| formula | system | method | remark | bond length Ir-H [Å] | shortest bond length Ir-Ir [Å] | longest bond length Ir-Ir [Å] |
|---|---|---|---|---|---|---|
| uncovered (111) face of iridium | surface Ir atom (bonded to H and 9 Ir; level with the adsorbate-free surface's top heavy atom; one of 4 alike) beside reacted H2S (split into S (on Ir) and 2 × H (on Ir)), θ = 0.98 nm⁻² | r2SCAN+rVV10 | other products may be lower | 1.91 | 2.66 | 2.77 |